Calculated properties

[HSE06 on r2SCAN geometries] amorphous InGaZnO4 quenched at 270 K/ps, Ga atom (bonded to 4 O at 1.84 to 1.85 Å) (the higher in coupling of 2 such), pristine, quenched model 6 (remark: such values missed their lab check; a learned potential made the glass): NQCC C_Q for Ga-71 = 19.5 MHz